When substitutional zinc on the gallium site (site 3 of 5) in Ga5AlAs6 [P3m1] (1 out of 20) is calculated with PBEsol, the substitution energy is 0.68 eV.